Calculated properties

Task: estimate the ωB97M-V//ωB97X-D3(BJ) result for the gas-phase dissociation BCl(NEt2)⁻ → BCl⁻ + NEt2 (remark: not checked against measurements).
Answer: dissociation energy at 0 K 4.32 eV

Task: estimate the ωB97M-V//ωB97X-D3(BJ) result for the gas-phase dissociation AlH(OiPr)⁺ → Al(OiPr)⁺ + H (remark: not checked against measurements).
Answer: dissociation energy at 0 K 3.40 eV

Q: What does ωB97M-V//ωB97X-D3(BJ) give for gas-phase fragmentation of the AuS⁻ anion to Au⁻ and atomic S (remark: not checked against measurements; unsure, as CCSD(T) disagrees; includes a large, rough spin-orbit shift)?
A: The dissociation energy at 0 K is 3.06 eV.

Task: estimate the ωB97M-V//ωB97X-D3(BJ) result for the gas-phase dissociation MoO(NMe2)⁺ → Mo(NMe2)⁺ + O (remark: not checked against measurements).
Answer: dissociation energy at 0 K 5.58 eV

Q: What does ωB97M-V//ωB97X-D3(BJ) give for the gas-phase dissociation GeH(OMe)2⁻ → Ge(OMe)2⁻ + H (remark: not checked against measurements)?
A: The dissociation energy at 0 K is 2.97 eV.

Task: estimate the ωB97M-V//ωB97X-D3(BJ) result for the unimolecular decomposition of the free VO(NH2)2 cation to O + V(NH2)2⁺ (remark: not checked against measurements; unsure, as CCSD(T) disagrees).
Answer: dissociation energy at 0 K 5.33 eV

Task: estimate the ωB97M-V//ωB97X-D3(BJ) result for the gas-phase dissociation HCl⁻ (in loosely held pieces) → Cl⁻ + H (remark: not checked against measurements; the ion is at best metastable).
Answer: dissociation energy at 0 K 0.19 eV

Task: estimate the ωB97M-V//ωB97X-D3(BJ) result for the gas-phase dissociation dmap⁺ (rearranged) → (CH3)2NCH2C(O)CH3⁺ + H (parent molecule: 1-dimethylamino-2-propoxyl radical) (remark: not checked against measurements).
Answer: dissociation energy at 0 K 3.47 eV

Task: estimate the ωB97M-V//ωB97X-D3(BJ) result for the gas-phase dissociation of the weakly bound complex AuCl(N2)⁻ into Au(N2) and Cl⁻ (remark: not checked against measurements; a ligand is only loosely held, with no true bond).
Answer: dissociation energy at 0 K 1.45 eV

Task: estimate the ωB97M-V//ωB97X-D3(BJ) result for the unimolecular decomposition of the free TeHF cation to F + TeH⁺ (remark: not checked against measurements).
Answer: dissociation energy at 0 K 3.27 eV

Q: What does ωB97M-V//ωB97X-D3(BJ) give for the unimolecular decomposition of the free TaF2Cl3 cation to F + TaFCl3⁺ (remark: not checked against measurements)?
A: The dissociation energy at 0 K is 2.12 eV.

Q: What does ωB97M-V//ωB97X-D3(BJ) give for the gas-phase dissociation Ta(tBu)Cl4⁺ → Ta(tBu)Cl3 + Cl⁺ (remark: not checked against measurements)?
A: The dissociation energy at 0 K is 8.40 eV.

Q: What does ωB97M-V//ωB97X-D3(BJ) give for loss of I⁻ from gaseous TaCl2I⁻ to give TaCl2 (remark: not checked against measurements; a ground state's spin is unsure)?
A: The dissociation energy at 0 K is 1.98 eV.

Task: estimate the ωB97M-V//ωB97X-D3(BJ) result for the gas-phase dissociation SiH2(iBu)⁺ → SiH(iBu)⁺ + H (remark: not checked against measurements).
Answer: dissociation energy at 0 K 3.91 eV

Q: What does ωB97M-V//ωB97X-D3(BJ) give for the gas-phase dissociation TaF3⁻ → TaF2 + F⁻ (remark: not checked against measurements; a ground state's spin is unsure)?
A: The dissociation energy at 0 K is 4.06 eV.

Task: estimate the ωB97M-V//ωB97X-D3(BJ) result for the CFBrI + Br⁺ dissociation channel of isolated CFBr2I⁺ (remark: not checked against measurements).
Answer: dissociation energy at 0 K 4.48 eV